The (110) surface of thortveitite-type Mg2As2O7 (space group No. 12) (10.4 Å thick) was studied in DFT-PBE, where its mean nearest-neighbour distance equals 1.765 Å, its film thickness t from the outermost nuclear positions equals 9.589 Å and its shortest interatomic contact equals 1.686 Å.

Within DFT-PBE, the (11-20) surface of CuPt-ordered GaInSb2 (space group No. 160) (6.8 Å thick) is found to have a mean nearest-neighbour distance of 2.735 Å, a film thickness t from the outermost nuclear positions of 5.247 Å and a shortest interatomic contact of 2.674 Å.

The (100) surface of cerium oxide CeO2 (space group No. 141) (4.2 Å thick) was studied in DFT (LDA), where its mean nearest-neighbour distance equals 2.116 Å, its film thickness t from the outermost nuclear positions equals 2.167 Å and its shortest interatomic contact equals 2.066 Å.

A free-standing 2D crystal of W3NbS5Se3 (space group No. 8) (2 layers thick) was studied in PBE+D3(BJ), where its mean nearest-neighbour distance equals 2.448 Å, its vertical distance between the top and bottom atoms equals 9.581 Å and its average interlayer distance d equals 6.096 Å.

Within DFT-PBEsol, the (110) surface of Mn-Cu-Al compound Mn2CuAl (space group No. 47) (8.6 Å thick) is found to have a mean nearest-neighbour distance of 2.550 Å, a film thickness t from the outermost nuclear positions of 6.663 Å and a shortest interatomic contact of 2.523 Å.

Within DFT-PBEsol, the (001) surface of SrMgO2 (space group Pnma) (10.8 Å film) is found to have a mean nearest-neighbour distance of 2.089 Å, a film thickness t from the outermost nuclear positions of 9.632 Å and a shortest interatomic contact of 1.874 Å.

Within DFT-PBE, the (001) surface of bcc Fe (space group Im-3m) (12.7 Å film) is found to have a mean nearest-neighbour distance of 2.455 Å, a film thickness t from the outermost nuclear positions of 11.40 Å and a shortest interatomic contact of 2.446 Å.

Within DFT-PBEsol, the (11-20) surface of WC-type NbN (13.2 Å thick) is found to have a mean nearest-neighbour distance of 2.167 Å, a film thickness t from the outermost nuclear positions of 11.56 Å and a shortest interatomic contact of 2.046 Å.

Within rev-vdW-DF2, a free-standing 2D crystal of CrSBr (space group No. 59) (2 layers thick) is found to have a mean nearest-neighbour distance of 2.422 Å, a vertical distance between the top and bottom atoms of 13.69 Å and an average interlayer distance d of 8.058 Å.

Within DFT-PBEsol, the (110) surface of Ru-Fe-Pd compound RuFe2Pd (space group No. 123) (8.4 Å thick) (remark: not the ground state) is found to have a mean nearest-neighbour distance of 2.519 Å, a film thickness t from the outermost nuclear positions of 6.546 Å and a shortest interatomic contact of 2.467 Å.

The (100) surface of PtBi2 (space group I4/mmm) (8.5 Å film) was studied in DFT-PBEsol, where its mean nearest-neighbour distance equals 2.842 Å, its film thickness t from the outermost nuclear positions equals 6.633 Å and its shortest interatomic contact equals 2.712 Å.

Within DFT-PBEsol, the (001) surface of HfZr4N5 (space group I4/m) (4.5 Å film) is found to have a mean nearest-neighbour distance of 2.198 Å, a film thickness t from the outermost nuclear positions of 2.313 Å and a shortest interatomic contact of 2.134 Å.

The (001) surface of potassium chloride KCl (6.2 Å thick) was studied in DFT-PBEsol (remark: doubtful), where its mean nearest-neighbour distance equals 3.085 Å and its shortest interatomic contact equals 3.085 Å.

The (010) surface of gallium aluminum arsenide Ga4AlAs5 (space group No. 8) (6.1 Å thick) was studied in DFT-PBE, where its mean nearest-neighbour distance equals 2.482 Å, its film thickness t from the outermost nuclear positions equals 4.561 Å and its shortest interatomic contact equals 2.458 Å.

Within DFT-PBEsol, the (100) surface of indium gallium aluminum phosphide InGa2Al2P5 (space group No. 44) (3.9 Å thick) is found to have a mean nearest-neighbour distance of 2.312 Å, a film thickness t from the outermost nuclear positions of 3.740 Å and a shortest interatomic contact of 2.278 Å.

The (10-10) surface of scandium indium nitride ScInN2 (space group No. 166) (5.6 Å thick) was studied in DFT-PBEsol, where its mean nearest-neighbour distance equals 2.083 Å, its film thickness t from the outermost nuclear positions equals 4.411 Å and its shortest interatomic contact equals 1.994 Å.